Simulation summary

monoclinic Ga2O3, gallium-site nickel (NiGa), octahedral Ga site, +1 charge state, free-carrier scattering neglected, defect concentration 1×10²⁰ cm⁻³ by HSE06 (partly with r²SCAN force constants) + T-matrix and Boltzmann transport (remark: the same calculation in r2SCAN missed its lab check on dopants that give free carriers; the defect's scattering is probably a little low; the change in the bonds probably reaches beyond the atoms calculated) => mean phonon-defect scattering rate (1.5 THz) 0.61 ns⁻¹, mean phonon-defect scattering rate (2 THz) 2.5 ns⁻¹, mean phonon-defect scattering rate (3 THz) 10 ns⁻¹, mean phonon-defect scattering rate (4 THz) 37 ns⁻¹, mean phonon-defect scattering rate (6 THz) 59 ns⁻¹
GaInZnO4 in R3m, #160, vacancy on O's site, 1×10²⁰ cm⁻³ neutral defects on Ga3Zn1-coordinated oxygen sites of the ordered structure by r²SCAN + T-matrix and Boltzmann transport (remark: this method missed its lab check; the real, disordered material conducts heat much less well; a lower structure may have been missed; this charge state may not be the stable one) => mean phonon-defect scattering rate (0.5 THz) 0.012 ns⁻¹, mean phonon-defect scattering rate (1 THz) 0.20 ns⁻¹, mean phonon-defect scattering rate (1.5 THz) 1.1 ns⁻¹, mean phonon-defect scattering rate (2 THz) 5.2 ns⁻¹